When an Y self-interstitial (Y_i) in YPS4 in I4_1/acd is calculated with HSE, the trap level Et − Ev (3+/1+) is 1.87 eV and the trap depth Ec − Et (3+/1+) is 1.34 eV.
We ran HSE on a pair made of a vacant B site and a substitutional Mg impurity at the B site (Va_B–Mg_B) in hexagonal BN (remark: Mg_B–v_B(-2) may not be converged; Mg_B–v_B(-3) may not be converged; Mg_B–v_B can rearrange into a lower defect) and found that its trap level Et − Ev (2−/3−) is 4.90 eV and its trap depth Ec − Et (2−/3−) is 0.65 eV.
We ran r²SCAN on electron self-trapping in strontium bismuth oxide (Sr4Bi2O9) in P2_1/c (remark: the carrier may be free) and found that its polaron self-trapping energy is 0.38 eV, its trap level below the conduction band edge is 1.03 eV and its lattice deformation energy is 0.65 eV.
We ran r²SCAN on hafnium phosphide (HfP2) in Pnma and found that its V/N is 16.4 Å3/atom.
We ran r²SCAN on the (0 1 0) Cu2CdGeSeS3 surface in Cm (top layer CuS, then CdGeSeS, from the bulk band edges) and found that its ionization potential is 5.52 eV.
We ran r2SCAN with HSE06 band edges on a vacant O site (Va_O) in brannerite-type ZnV2O6 in C2/m (4i site at (0.31, 0, 0.43), under the growth conditions most favorable for the defect) (remark: further charges may be stable) and found that its formation energy at the VBM for charge state +2 is -3.60 eV and its formation energy at the VBM for charge state +1 is -1.35 eV.
We ran r²SCAN on the (0 1 1) surface plane of strontium erbium copper sulfide (SrErCuS3) in Cmcm (top layer Cu, then S) and found that its outward relaxation of surface Cu atoms relative to the slab center is -0.28 angstrom.
When Dy vacancy in Cs3Tb2DyS6 in C2/m (in the growth that favours it most) is calculated with r2SCAN+rVV10 with HSE06 band edges (remark: further charges may be stable), the formation energy at the VBM for charge state -3 is 7.64 eV.
We ran HSE on a pair made of a Cu interstitial and a substitutional Y impurity at the Hf site (Cu_i–Y_Hf) in m-HfO2 and found that its spin magnetic moment in the +2 charge state is 0 Bohr magnetons, its spin magnetic moment in the +1 charge state is 1 Bohr magnetons, its spin magnetic moment in the 0 charge state is 0 Bohr magnetons and its spin magnetic moment in the -2 charge state is 0 Bohr magnetons.
When the (0 1 0) surface plane of chromium aluminum boride (Cr3AlB4) in Pmmm (top layer Cr2B2, then CrAlB2) is calculated with r²SCAN, the vacuum work function is 4.86 eV.
When a substitutional Sb impurity at the Te site (Sb_Te) in Na2Te2O5 in C2/c (8f lattice site located at 0.19, 0.41, 0.45) is calculated with HSE, the trap level Et − Ev (1+/0) is 0.89 eV, the donor ionization energy (1+/0) is 3.20 eV, the acceptor ionization energy (0/1−) is 1.06 eV and the trap depth Ec − Et (0/1−) is 3.03 eV.
We ran HSE on a pair made of a vacant N site and a substitutional C impurity at the N site (Va_N–C_N) in wurtzite GaN and found that its metastable trap level Et − Ev (2+/1+) is 0.96 eV, its metastable trap depth Ec − Et (2+/1+) is 2.24 eV, its metastable trap level Et − Ev (1+/0) is 0.83 eV and its metastable donor ionization energy (1+/0) is 2.37 eV.